Within DFT-PBEsol, the Sc-Rh-Al compound ScRh₂Al (space group No. 225) is found to have a phonon-limited resistivity along the most conductive direction at 300 K of 7.83 μΩ cm, a ρ_max/ρ_min over crystal directions of 1.00, a phonon contribution to the electrical resistivity at 77 K (Ziman formula) of 0.91 μΩ cm, a phonon-limited TCR at 300 K of 0.39 % per K, a Drude relaxation time at 300 K of 87.6 fs and a ħω_p (PBEsol) of 2.67 eV.

the Li-Ru-Ir compound LiRu₂Ir (space group No. 156) was studied in DFT-r2SCAN, where its phonon-limited resistivity along the most conductive direction at 300 K equals 8.48 μΩ cm, its ρ_max/ρ_min over crystal directions equals 4.19, its r2SCAN electron-phonon resistivity at 77 K in the Ziman approximation equals 1.44 μΩ cm, its r2SCAN phonon-limited TCR at 300 K equals 0.375 % per K, its τ_Drude (300 K, r2SCAN) equals 11.0 fs and its r2SCAN plasma frequency equals 6.25 eV.

Within DFT-r2SCAN, Ta₂WCN₂ (space group No. 38) is found to have a phonon-limited resistivity along the most conductive direction at 300 K of 13.42 μΩ cm, a ρ_max/ρ_min over crystal directions of 1.19, a r2SCAN electron-phonon resistivity at 77 K in the Ziman approximation of 1.74 μΩ cm, a r2SCAN phonon-limited TCR at 300 K of 0.418 % per K, a τ_Drude (300 K, r2SCAN) of 28.4 fs and a r2SCAN plasma frequency of 3.44 eV.

Within DFT-PBEsol, the Lu-Mg-Pd-In compound LuMgPdIn₄ (space group No. 123) is found to have a phonon-limited resistivity along the most conductive direction at 300 K of 10.46 μΩ cm, a ρ_max/ρ_min over crystal directions of 1.69, a phonon contribution to the electrical resistivity at 77 K (Ziman formula) of 2.40 μΩ cm, a phonon-limited TCR at 300 K of 0.35 % per K, a Drude relaxation time at 300 K of 14.3 fs and a ħω_p (PBEsol) of 5.31 eV.

LiBaSn2 (space group Cmcm) was studied in DFT-PBEsol, where its phonon-limited resistivity along the most conductive direction at 300 K equals 52.95 μΩ cm, its ρ_max/ρ_min over crystal directions equals 6.81, its phonon contribution to the electrical resistivity at 77 K (Ziman formula) equals 18.32 μΩ cm, its phonon-limited TCR at 300 K equals 0.34 % per K, its Drude relaxation time at 300 K equals 3.6 fs and its ħω_p (PBEsol) equals 4.15 eV.

Within DFT-r2SCAN, ThAg2 (space group P6/mmm) is found to have a phonon-limited resistivity along the most conductive direction at 300 K of 19.50 μΩ cm, a ρ_max/ρ_min over crystal directions of 1.09, a r2SCAN electron-phonon resistivity at 77 K in the Ziman approximation of 4.45 μΩ cm, a r2SCAN phonon-limited TCR at 300 K of 0.34 % per K, a τ_Drude (300 K, r2SCAN) of 14.7 fs and a r2SCAN plasma frequency of 4.02 eV.